Computed values

Compound & Space group & Case & measured & Functional & Remark & Result \\
\hline
Al2Cu & P2/m & In substituting for Al (next to 8 Al and 4 Cu), 1 in 24 & - & LAK & - & density of states within about 0.4 eV of the Fermi level 0.295 states/eV per atom \\
In₅SiGa₂Te₂Se₆ & Cm & intermediate pair & - & r2SCAN+D4 & doubtful: it includes the strain energy of another functional's geometry & interaction energy of the pair (negative for attraction) -0.303 eV \\
huebnerite MnWO₄ (001) & - & film thickness 10.0 Å & - & GGA-PBE & - & largest spin moment on one atom 4.499 μB \\
ordered GaSe₀.₇₅S₀.₂₅ & Imm2 & v_Ga× center (site 1 of 4), 32-atom supercell, referenced to the pure elements & - & SevenNet-0+D3(BJ) (machine-learned potential) & - & formation energy 2.00 eV \\
B₂AsSb (11-20) & R3m & film thickness 8.9 Å & - & rSCAN & doubtful: it includes the strain energy of another functional's geometry & surface energy 1.27 J/m² \\
ilmenite-type LiNbO₃ (11-20) & - & film thickness 7.8 Å & LiNbO3 (R3c): electron affinity 1.5 eV & GGA-PBEsol & - & electron affinity 3.30 eV \\
AlAs (110) & - & film thickness 16.1 Å & AlAs (F-43m): ionisation energy 6 eV & r2SCAN meta-GGA & - & ionization energy 5.61 eV \\
TiTaNbC3 & I4mm & - & - & DFT-LDA & - & density of states within about 0.4 eV of the Fermi level 0.332 states/eV per atom \\
AgAuPdSn & Pmn21 & (100) surface, 9.4 Å film & - & GGA-PBEsol & - & mean distance to the nearest neighbour 2.809 Å; distance between the film's outermost nuclei 7.247 Å; shortest distance between two atoms 2.744 Å \\
CuPt-ordered GaP₀.₅As₀.₅ (11-20) & - & film thickness 3.9 Å & - & PET-MAD-S 1.6 (machine-learned potential) & - & surface energy 0.61 J/m² \\
ZrO2 & P42/nmc & (100) surface, 5.4 Å film & ZrO2 (tetragonal, P42/nmc): smallest direct gap 5.87 eV (film, nanostructure, 5 nm layers in Al2O3 nanolaminate, Al2O3 absorption subtracted, optical transmission and reflection) & PBE0@PBE & - & theoretical smallest direct gap 5.281 eV \\
NiO (001) & Fm-3m & film thickness 10.2 Å & - & GGA-PBEsol & doubtful & density of states within about 0.2 eV of the Fermi level 1.050 states/eV per atom \\
YTaGa₆ (100) & I4mm & film thickness 8.0 Å & - & r2SCAN meta-GGA & doubtful: it includes the strain energy of another functional's geometry & surface energy 1.12 J/m² \\
CsCl-type BeNi (110) & - & film thickness 11.0 Å & - & DFT-LDA & - & work function 5.44 eV \\
ordered Si₀.₅Ge₀.₅ & Pm & Si_Ge× center (site 8 of 8), supercell size: 32 atoms, chemical potential limit: Si-rich & - & PET-MAD-S 1.6 (machine-learned potential) & - & formation energy 0.03 eV \\
HfWO₄ & Pc & Cl_O center (site 4 of 4), site fraction 1/16 & - & r2SCAN+D3(BJ) & - & density of states within about 0.4 eV of the Fermi level 0.310 states/eV per atom \\
ordered Hf₀.₅Ti₀.₅Ge & Pmma & Zr_Hf center, 25% Zr-doped & - & GGA-PBE & - & density of states within about 0.4 eV of the Fermi level 0.547 states/eV per atom \\
NaCl-type NaBr & - & Pb_Na center, site fraction 1/16 & - & GGA-PBEsol & - & lattice constant a 5.998 Å; mean distance from the doped site to its 6 nearest neighbours 3.127 Å; change in volume per atom 3.435 % \\
Ti₂N₂O & Cmc2₁ & - & - & GGA-PBE & - & lattice constant a 10.08 Å; lattice constant b 6.052 Å; lattice constant c 5.463 Å \\
ordered Cd₀.₇₅Zn₀.₂₅Se₀.₅Te₀.₅ (11-20) & P3m1 & film thickness 6.7 Å & - & GGA-PBE & - & electron affinity 3.87 eV \\
beta-Co (111) & - & film thickness 10.0 Å & Co (Fm-3m): mean surface energy 1.95 J/m² (solid-vapour, near melting point) & CHGNet 0.3.0 (machine-learned potential) & - & surface energy 1.34 J/m² \\
ZrPtSi₂ (100) & Pmn2₁ & film thickness 6.1 Å & - & PET-MAD-S 1.6 (machine-learned potential) & - & surface energy 1.48 J/m² \\
AgCuAl2 & Cm & (010) surface, 7.4 Å film & - & PET-OMAD-S (machine-learned potential) & - & surface energy 1.21 J/m² \\
GeSiCSn & P3m1 & neutral Sn vacancy (site 2 of 3), 36-atom cell, from the pure elements & - & GGA-PBE & doubtful: it includes the strain energy of another functional's geometry & formation energy -2.37 eV \\
Y₂Sc₂AlN₅ & R3m & S_N center (next to 6 Y), site fraction 1/15 & - & GGA-PBEsol & - & lattice constant a 3.257 Å; lattice constant c 39.74 Å; mean distance from the doped site to its 6 nearest neighbours 2.538 Å; change in volume per atom 2.926 % \\
CoNiGeSi (010) & P2₁/m & film thickness 8.1 Å & - & GGA-PBEsol & - & density of states within about 0.2 eV of the Fermi level 0.574 states/eV per atom \\
RuIrO₄ & Cmmm & - & - & SevenNet-0 (machine-learned potential) & - & bulk modulus 247 GPa \\
Ta₃SiC₄ & P-43m & - & - & MACE-MPA-0 (machine-learned potential) & - & bulk modulus 177 GPa \\
TiFeS₂ (10-10) & P-3m1 & film thickness 11.6 Å & - & GGA-PBE & - & theoretical band gap 0.00 eV \\
Mg₃Ni₂₀B₆ & Fm-3m & Pt_Ni center (14-fold site), site fraction 1/20 & - & SevenNet-l3i5 (machine-learned potential) & - & substitution energy -0.28 eV \\
TiSSe & - & As substituting for S in a sheet, 25% As & - & GGA-PBE & doubtful: the average over energy may be far from the value at the Fermi level itself, and can even change the other way & density of states within about 0.4 eV of the Fermi level 0.310 states/eV per atom \\
Sb₂Se₃ & Pnma & - & band gap 1.2 eV (300 K) & HSE06@PBE & doubtful: the k-points may have missed a band edge, or a crossing of bands & theoretical widest gap near the Fermi level 1.295 eV; theoretical gap between filled and empty levels 1.295 eV \\